Computed values

An In atom (bonded to 6 O; 3.21 Å from the defect) at an O vacancy holding two H (charge +2; as one H on metal and a hydroxyl; the missing O was bonded to 1 In, 1 Ga and 2 Zn; nearest metals Ga at 1.8 Å, In at 2.1 Å, Zn at 2.4 Å, Zn at 2.5 Å and In at 3.5 Å) in amorphous InGaZnO4 cooled from the melt at 270 K/ps was studied in LAK on r2SCAN geometries (remark: such values missed their lab check, which had only other elements; a learned potential made the glass), where its C_Q (e²qQ/h) of ¹¹⁵In equals -195 MHz.
An In atom (bonded to 4 O and 1 H; to 5 O without the defect; 2.15 Å from the defect) at an O vacancy holding one H (charge +1; as H on metal; the missing O was bonded to 2 In and 2 Zn; nearest metals Zn at 1.9 Å, In at 2.0 Å, In at 2.2 Å, Zn at 2.4 Å and Zn at 3.0 Å) in In-Ga-Zn oxide (amorphous, 5:1:6 metal atomic ratio) was studied in HSE06 on r2SCAN geometries (remark: such values missed their lab check, which had only other elements; a learned potential made the glass), where its C_Q (e²qQ/h) of ¹¹⁵In equals 336 MHz.
Within LAK on r2SCAN geometries, an In atom (bonded to 6 O; 3.18 Å from the defect) at interstitial H (charge +1; as a hydroxyl; nearest metals Ga at 2.4 Å, Ga at 2.5 Å, Ga at 2.8 Å, Ga at 2.8 Å and In at 3.2 Å) in In-Ga-Zn oxide (amorphous, 2:3:1 metal atomic ratio) (remark: such values missed their lab check, which had only other elements; a learned potential made the glass) is found to have a C_Q (e²qQ/h) of ¹¹⁵In of -176 MHz.
An In atom (bonded to 6 O at 2.04 to 2.32 Å) in amorphous indium gallium oxide with an atomic In:Ga ratio of 1:5 (defect-free, quenched sample 2) was studied in LAK on r2SCAN geometries (remark: such values missed their lab check, which had only other elements; a learned potential made the glass), where its C_Q (e²qQ/h) of ¹¹⁵In equals 198 MHz.
Within LAK on r2SCAN geometries, an In atom (with a share of the trapped electrons; neighbours O at 2.13, 2.14, 2.14 and 2.32 Å; nearest metal Ga at 2.61 Å; 4.18 Å from the defect) at interstitial H (charge -1; as a hydroxyl; nearest metals Zn at 2.3 Å, Ga at 2.3 Å, Zn at 2.6 Å, Zn at 2.7 Å and In at 2.7 Å) in amorphous In-Ga-Zn oxide (In:Ga:Zn = 4:2:3) (remark: such values missed their lab check, which had only other elements; a learned potential made the glass; metals trap two of the electrons, and in HSE06 such forms are almost never as stable as charge +1) is found to have a C_Q (e²qQ/h) of ¹¹⁵In of -273 MHz and an EFG tensor asymmetry of 0.25.
An In atom (with a share of the trapped electrons; neighbours O at 2.28, 2.31, 2.48 and 2.55 Å; nearest metal Zn at 3.18 Å; 3.47 Å from the defect) at interstitial H (charge -1; as a hydroxyl; nearest metals Zn at 2.2 Å, Ga at 2.5 Å, Ga at 2.7 Å, In at 2.8 Å and Ga at 3.0 Å) in amorphous In-Ga-Zn oxide (In:Ga:Zn = 1:3:2) was studied in DFT-r2SCAN (remark: such values missed their lab check, which had only other elements; a learned potential made the glass; it may ionize in a larger cell; metals trap two of the electrons, and in HSE06 such forms are almost never as stable as charge +1; includes a lasting rearrangement of the glass), where its C_Q (e²qQ/h) of ¹¹⁵In equals -229 MHz and its EFG tensor asymmetry equals 0.81.
Within DFT-r2SCAN, an In atom (bonded to 6 O; 3.76 Å from the defect) at an O vacancy holding one H (charge -1; as H on metal; the missing O was bonded to 1 In and 3 Zn; nearest metals Zn at 1.6 Å, Zn at 1.8 Å, In at 2.0 Å, Zn at 2.1 Å and Zn at 3.5 Å) in In-Ga-Zn oxide (amorphous, 1:1:4 metal atomic ratio) (remark: such values missed their lab check, which had only other elements; a learned potential made the glass; it may ionize in a larger cell; metals trap two of the electrons, and in HSE06 such forms are almost never as stable as charge +1) is found to have a C_Q (e²qQ/h) of ¹¹⁵In of 181 MHz and an EFG tensor asymmetry of 0.61.
An In atom (bonded to 6 O at 2.13 to 2.32 Å) in amorphous In-Ga-Zn oxide (In:Ga:Zn = 3:1:2) (defect-free, quenched sample 1) was studied in LAK on r2SCAN geometries (remark: such values missed their lab check, which had only other elements; a learned potential made the glass; the sign means little, as η is near 1), where its C_Q (e²qQ/h) of ¹¹⁵In equals -82 MHz.
Within LAK on r2SCAN geometries, an In atom (bonded to 4 O at 2.03 to 2.08 Å) in In2O3 in the amorphous state (defect-free, quenched sample 2) (remark: such values missed their lab check, which had only other elements; a learned potential made the glass) is found to have a C_Q (e²qQ/h) of ¹¹⁵In of 291 MHz.
Within LAK on r2SCAN geometries, an In atom (bonded to 6 O at 2.11 to 2.55 Å) in amorphous indium zinc oxide with an atomic In:Zn ratio of 2:1 (defect-free, quenched sample 2) (remark: such values missed their lab check, which had only other elements; a learned potential made the glass; the sign means little, as η is near 1) is found to have a C_Q (e²qQ/h) of ¹¹⁵In of 205 MHz.
An In atom (bonded to 6 O at 2.06 to 2.40 Å) in amorphous In-Ga-Zn oxide (In:Ga:Zn = 3:1:1) (defect-free, quenched sample 3) was studied in HSE06 on r2SCAN geometries (remark: such values missed their lab check, which had only other elements; a learned potential made the glass), where its C_Q (e²qQ/h) of ¹¹⁵In equals -253 MHz.
An In atom (bonded to 5 O; 2.65 Å from the defect) at interstitial H (charge +1; as a hydroxyl; nearest metals Zn at 2.5 Å, In at 2.7 Å, In at 2.7 Å, In at 2.7 Å and Zn at 2.9 Å) in In-Ga-Zn oxide (amorphous, 2:1:3 metal atomic ratio) was studied in HSE06 on r2SCAN geometries (remark: such values missed their lab check, which had only other elements; a learned potential made the glass; includes a lasting rearrangement of the glass), where its C_Q (e²qQ/h) of ¹¹⁵In equals 144 MHz.